DFT results

formula; system; functional; remark; CTL (+3/+1) relative to the m-HfO₂ VBM [eV]
an O vacancy with added H near the interface of monoclinic HfO2(001) on amorphous SiO2; 0.7 Å into the monoclinic HfO2 from interface 1; HSE06; "one site in one model; the passivant doesn't stay bonded at the defect; includes a wider rearrangement of the stack; its depth differs with its charge; this method missed its lab check"; 3.25